HSE06 on r2SCAN+rVV10 geometries gives P42/nmc tetragonal ZrO2, Tb on 12.5% of cation sites, compensating O vacancies on 3.12% of O sites (unstressed, disorder represented by a single Zr28Tb4O62 quasirandom cell) (remark: the same calculation in r2SCAN+rVV10 missed its lab check; a more distorted form of the stress-free polar phase is lower) an energy relative to the polar Pca21 phase of -43.3 meV per formula unit.
HSE06 on r2SCAN+rVV10 geometries gives non-polar orthorhombic (Pbcn) HfO2 with N on 1.56% of the anion sites and F on 1.56% of the anion sites (supercell of Hf32O62NF, σ_ij = 0 for all components) (remark: not checked against measurements) an energy relative to the polar Pca21 phase of 6.8 meV per formula unit.
r2SCAN+rVV10 gives monoclinic (P21/c) HfO2 with Mg on 3.12% of the cation sites and Nb on 6.25% of the cation sites (stress-free, one quasi-random Hf29Nb2MgO64 cell) (remark: not checked against measurements) an energy relative to the polar Pca21 phase of -42.6 meV per formula unit.
r2SCAN+rVV10 predicts that orthorhombic antipolar ZrO2 (space group No. 61, Pbca) containing scandium on 12.5% and tungsten on 6.25% of its cation sites (unstressed, disorder represented by a single Zr26Sc4W2O64 quasirandom cell) (remark: not checked against measurements) has an energy relative to the polar Pca21 phase of -7.8 meV per formula unit.
HSE06 on r2SCAN+rVV10 geometries predicts that P42/nmc tetragonal Hf0.5Zr0.5O2:(La,H), La on 3.12% of cation sites, H on 1.56% of anion sites (unstressed, disorder represented by a single Zr16Hf15LaO63H quasirandom cell) (remark: the same calculation in r2SCAN+rVV10 missed its lab check) has an energy relative to the polar Pca21 phase of 54.4 meV per formula unit.
r2SCAN+rVV10 predicts that titanium-doped o-Hf0.75Zr0.25O2 (Pbcn), dopant content 3.12% of cation sites (unstressed, disorder represented by a single Hf23Zr8TiO64 quasirandom cell) (remark: not checked against measurements) has an energy relative to the polar Pca21 phase of 66.4 meV per formula unit.
r2SCAN+rVV10 predicts that P42/nmc-phase Hf0.5Zr0.5O2 with 6.25% Al and 3.12% Ti cation substitution, compensated by vacancies on 1.56% of the O sites (unstressed, disorder represented by a single Zr15Hf14Al2TiO63 quasirandom cell) (remark: this method missed its lab check; the tetragonal cell is distorted, and is tetragonal only on average) has an energy relative to the polar Pca21 phase of -11.0 meV per formula unit.
r2SCAN+rVV10 predicts that Ge-doped t-Hf0.25Zr0.75O2 (P42/nmc, 3.12% Ge on cation sites) (unstressed, disorder represented by a single Zr24Hf7GeO64 quasirandom cell) (remark: this method missed its lab check) has an energy relative to the polar Pca21 phase of 9.7 meV per formula unit.
LDA predicts that Sc-V co-doped Pbcn HfO2 (6.25 cat.% Sc, 6.25 cat.% V) (unstressed, disorder represented by a single Hf28Sc2V2O64 quasirandom cell) (remark: not checked against measurements) has an energy relative to the polar Pca21 phase of 80.4 meV per formula unit.
r²SCAN predicts that orthorhombic antipolar HfO2 (space group No. 61, Pbca) containing magnesium on 6.25% and niobium on 12.5% of its cation sites (unstressed, disorder represented by a single Hf26Nb4Mg2O64 quasirandom cell) (remark: not checked against measurements) has an energy relative to the polar Pca21 phase of -8.4 meV per formula unit.
HSE06 on r2SCAN+rVV10 geometries predicts that P42/nmc tetragonal HfO2:(Y,H), Y on 6.25% of cation sites, H on 3.12% of anion sites (unstressed, disorder represented by a single Hf30Y2O62H2 quasirandom cell) (remark: the same calculation in r2SCAN+rVV10 missed its lab check) has an energy relative to the polar Pca21 phase of 61.2 meV per formula unit.